Calculated properties

At the PBEsol level, S atom adsorption on the (111) surface of Ag [Fm-3m] (non-reconstructed (332) vicinal, 13.2 Å terraces separated by close-packed type-B steps with triangular microfacets, S at 8.6 Å intervals along the step, each binding 1 step-bottom, 2 step-edge and 2 terrace Ag) (remark: not checked against measurements) shows an E − E(most stable terrace site) of -0.23 eV.
At the r2SCAN+rVV10 level, polar orthorhombic (Pca21) HfO2 with Ca on 3.12% of the cation sites and compensating vacancies on 1.56% of the O sites (+2% biaxially strained (001) film, disorder represented by a single Hf31CaO63 SQS, concerted polarization flip via Pbcm as the oxygens pass between cations from one side of their plane to the other) shows an anion switching displacement relative to the cations (mean) of 0.722 Å and an effective anion charge averaged over the switching path of -2.08 e.
At the r2SCAN level, interstitial Au in amorphous Ta50N32O18 (relaxed from the largest voids, site-averaged) (remark: a learned potential made the glass) shows an atoms-in-molecules (AIM) charge on Au in its relaxed site of -0.81 e, a Bader volume of Au at its equilibrium site of 23.5 Å3, an Au magnetic moment at the energy minimum of 0.0 μB and a separation of the gold atom from its closest neighbor in the relaxed state of 2.49 Å.
At the r2SCAN level, ZnO (P63mc) with Se on 1.39% of the O sites (5.9×10²⁰ cm⁻³) (periodic array of neutral dopants, at the undoped r2SCAN lattice, no spin-orbit coupling) (remark: not checked against measurements) shows a dopant-induced VB edge shift (host-core reference) of 0.038 eV, a retained spectral weight at the valence band maximum (VBM) of 93 %, a Se share of the VB edge of 8.8 %, a doping-induced conduction band edge shift (aligned at the host cores) of 0.048 eV, an unfolded spectral weight of the conduction band minimum of 98 % and a Se character of the CBM of 0.7 %.